When eta-trimanganese dinitride (1 1 0) (7.9-Å-thick slab) is calculated with GGA-PBEsol (remark: not the ground state), the γ_surf is 1.18 J/m².
When Rh5Hf4Sc (space group P4/mmm) is calculated with GGA-PBEsol, the lowest zone-centre optic mode frequency (negative when imaginary) is 41.74 cm⁻¹.
When a neutral V-on-Ru antisite in V2Ru3Ir3 (space group P-6m2) (24-atom cell) is calculated with optB88-vdW, the mean density of states in a window of roughly ±0.4 eV centred on E_F is 0.883 states/eV per atom.
We ran r²SCAN+rVV10 on a chromium substitutional on silicon (CrSi) in copper(II) metasilicate (CuSiO3) (space group Pmma) (substituted fraction x = 1/8) (remark: not the ground state) and found that its calculated ε(lowest unoccupied) − ε(highest occupied) is 0.841 eV.